First-principles data

When Se on Si's site next to interstitial H in diamond cubic Si [Fd-3m] (net spin 0 μB at charge +1 and 1 μB at charge 0) is calculated with DFT-r2SCAN (remark: depends on the cell's size; such energies were too low in their lab check), the photon energy of vertical emission on hole capture at charge 0, if radiative is 0.74 eV.

We ran DD-r2SCAN on the S_O defect in monoclinic hafnium oxide [P2_1/c, no. 14] (O site, CN = 3 (Hf), d_avg = 2.08 Å, M = 0 μB (q = +4), 1 μB (q = +3), metastable at q = +3) (remark: it has rearranged away from the named sites; the same atoms are lower as another defect; a lower electronic state was found; one charge is never the lowest (negative U); such values missed their lab check) and found that its Eem^vert (e⁻ capture, initial q = +4) is 2.17 eV.

When the Ir_i defect in beta-silicon nitride (μ_tot(q = -2) = 1 μB, μ_tot(q = -3) = 0 μB, q = -2 in a metastable atomic configuration) is calculated with DD-r2SCAN (remark: one charge is never the lowest (negative U); such values missed their lab check), the Eem^vert (e⁻ capture, initial q = -2) is 1.10 eV, the vertical photoionisation energy for electron release from charge state -3 is 3.60 eV, the photon energy of vertical emission on hole capture at charge -3, if radiative is 3.35 eV and the vertical photoionization energy for hole emission from charge state -2 is 5.85 eV.

We ran DFT-HSE06 on Pd on Si's site in 4H-SiC [P63mc] (on the hexagonal site of Si, net spin 1 μB at charge +1 and 2 μB at charge 0) (remark: such energies were too low in their lab check) and found that its Eem^vert (e⁻ capture, initial q = +1) is 1.91 eV, its vertical photoionisation energy for electron release from charge state 0 is 2.47 eV, its photon energy of vertical emission on hole capture at charge 0, if radiative is 0.67 eV and its vertical photoionization energy for hole emission from charge state +1 is 1.23 eV.

When the S_O defect in alpha-quartz silica [P3_221, no. 154] (overall spin moment 1 μB when the defect charge is +1, 0 μB when it is 0) is calculated with DFT-HSE06 (remark: such energies were too low in their lab check), the Eem^vert (e⁻ capture, initial q = +1) is 5.15 eV, the vertical photoionisation energy for electron release from charge state 0 is 7.29 eV, the photon energy of vertical emission on hole capture at charge 0, if radiative is 0.53 eV and the vertical photoionization energy for hole emission from charge state +1 is 2.67 eV.

We ran HISS on the Os_Ga defect in hexagonal gallium nitride (overall spin moment 2 μB when the defect charge is +3, 1 μB when it is +2) (remark: such values missed their lab check) and found that its Eem^vert (e⁻ capture, initial q = +3) is 2.87 eV and its vertical photoionization energy for hole emission from charge state +3 is 1.19 eV.